Calculated properties

- MgGeTeO6 (space group P312): HSE06 calculated energy gap 4.73 eV
- Ca2P3Pt7V(114) slab (space group I-4m2): r2SCAN surface energy per unit area 1.32 J/m²
- Ag4Pt7 (space group C2/m): r2SCAN magnetic moment per atom 0.00 μB/atom
- BaPbTi2O6 (space group Amm2): G0W0@r²SCAN calculated QP gap at the G0W0 level 3.64 eV
- MgZr6Sn (space group P-6m2): r2SCAN compression modulus 95 GPa
- HoOF (space group R-3m): HSE06 (remark: 4f levels left out) calculated E_g^dir 6.75 eV, calculated fundamental gap including spin–orbit effects 6.72 eV
- ordered Cd0.75Zn0.25O (space group Pmn2_1): r²SCAN+rVV10 compression modulus 120 GPa
- Cu4Mn (space group I4/m): r2SCAN mean atomic volume 12.0 Å3/atom